First-principles data

We ran MACE-MPA-0 (machine-learned potential) on rhombohedral In8Y3Ca [R3m] and found that its formation energy is -0.34 eV/atom.